Simulation summary

With r2SCAN meta-GGA, we obtain for Li2SrPbP2 in P-3m1 a harmonic mean of the directional hole effective masses of 0.233 m₀ and a 50th-percentile optical transition energy of 2.816 eV.
With DFT (PBEsol), we obtain for In₂SbPS₆ in #31 a harmonic mean of the directional hole effective masses of 1.055 m₀.
With DFT (PBEsol), we obtain for CdBe₇S₅Se₃ in #156 a harmonic mean of the directional hole effective masses of 0.666 m₀.
Calculations on Rb₂PoCl₆ in #225 with r2SCAN meta-GGA yield a harmonic mean of the directional hole effective masses of 2.162 m₀.